Simulation summary

With r²SCAN, we obtain for Zr4AlC3 [P63/mmc] an a-axis lattice constant of 3.340 Å and a unit cell dimension c of 25.31 Å.
Calculations on ordered Ga0.4Al0.6P0.4Sb0.6 [R3m] with GGA-PBEsol yield a calculated largest Eg near the Fermi energy of 0.333 eV and a calculated occupied-unoccupied gap of 0.333 eV.
Calculations on a P-on-Se substitution (PSe) (next to 1 Cu) in CsLa2CuSe4 [Cmcm] (substituted fraction x = 1/16) with HSE06 yield a substitution energy E_sub of 2.9 eV.
Calculations on BaSeS [Cmcm] with rVV10 yield an electron band mass of 0.92 m0.
Calculations on La6In2Sb [P-62m] with HSE06 yield a calculated VBM–CBM gap of 0.0 eV.
Calculations on a Ga-on-In substitution (GaIn) (next to 12 In) in YIn7 [Fm-3m] (substituted fraction x = 1/28) with HSE06 yield a density of states N(E) averaged over approximately EF ± 0.4 eV of 0.417 states/eV per atom.
With HISS, we obtain for a neutral vacancy on the Si sublattice (VSi) (site 4 of 6) in NbSi3C4 [Pm] (supercell of 32 atoms) (remark: doubtful: the average over energy may be far from the value at the Fermi level itself, and can even change the other way) a density of states N(E) averaged over approximately EF ± 0.4 eV of 0.078 states/eV per atom.
With HISS+SOC, we obtain for Ca4BiTe2Br [I4/mmm] a calculated minimum direct energy gap of 1.692 eV.